Calculated properties

- Fe3 Mn3 Ni1 (R3m): TM DOS within ~0.4 eV of E_F 1.002 states/eV per atom, spin polarization ratio near the Fermi energy 13.03 %, largest on-site spin moment 3.187 μ_B
- Au4 La2 Ni3 (Fmmm): PBEsol DOS within ~0.4 eV of E_F 0.541 states/eV per atom
- Cs1 I3 Yb1 (Pnma): HSE12 (remark: 4f levels left out) computed minimum direct energy gap 5.247 eV
- Sb1 Sc2 Se1 (P-6m2), (11-20) face, 5.9 Å film: LDA computed E_gap 0.00 eV
- Mo2 V2 W1 (R-3m): r²SCAN formation enthalpy -0.12 eV per atom
- cubic SrTiO3 (Pm-3m), Co substituting for Ti, 1 in 8: r²SCAN lattice constant a 3.902 Å
- Mn1 O5 Si1 Zn1 (P-1), neutral O vacancy (site 5 of 5), 32-atom cell: WC (remark: not the ground state) computed widest gap in the density of states around E_F 0.606 eV, computed HOMO-LUMO gap 0.223 eV
- Bi2In2Sb2Te9 (C2/m): r2SCAN+D3(BJ) lattice constant a 22.35 Å, b lattice parameter 4.309 Å, c-axis length 10.57 Å, ρ 6.819 g/cm³, average nearest-neighbor distance ⟨d_NN⟩ 2.981 Å, angle β between the conventional lattice vectors a and c 102.5 °